First-principles data

formula	symmetry	system	theory	remark	result	experimental value
M'-YTaO4	P2/c	-	DFT (PBEsol)	without LO-TO splitting	top optical phonon 803 cm-1	highest zone-centre phonon 818 cm⁻¹ (M' (modified monoclinic), powder, Raman-active modes only, Raman spectroscopy)
Al3AsSb2	No. 156	+3% uniaxial strain along [0001]	DFT (PBEsol)	-	volume 28 Å³/atom	-
ScAgS2	P3m1	-	SevenNet-0 (machine-learned potential)	without LO-TO splitting	top optical phonon 315 cm-1	-
rock-salt BaSe	-	-1% biaxial strain in the (001) plane	DFT (PBEsol)	-	shear modulus (Hill average) 23.44 GPa; Young's modulus (Hill average) 59.63 GPa; energy relative to the unstrained cell 2.601 meV/atom; mean in-plane stress, positive in tension -1.110 GPa; Poisson's ratio (Hill average) 0.272	-